Simulation summary

With LDA, we obtain for a Hf2TaMoSi2(100) slab (Pmn2_1) (t_film = 3.5 Å) an electronic DOS in a window of about ±0.2 eV centered on the Fermi energy of 0.916 states/eV per atom.
With LDA, we obtain for a neutral Sb-site vacancy (V_Sb) (site 2 of 3) in Ga8PAs4Sb3 (R3m) (supercell of 48 atoms) (remark: doubtful) a net spin magnetization integrated over the cell of 0.000 Bohr magnetons and a maximum spin magnetic moment on a single atom of 0.000 Bohr magnetons.
Calculations on Cd at the Sn position (Cd_Sn) in CaZnSn (F-43m) (1 in every 8 substituted) with HSE yield an electronic DOS in a window of about ±0.4 eV centered on the Fermi energy of 0.193 states/eV per atom.
With HSE, we obtain for a neutral Sn-site vacancy (V_Sn) (site 1 of 2) in Ti12InSn3 (Pmmm) (vs. pure elements, 32 atoms/cell) (remark: doubtful: it includes the strain energy of another functional's geometry) a defect formation enthalpy ΔHf of 4.63 eV.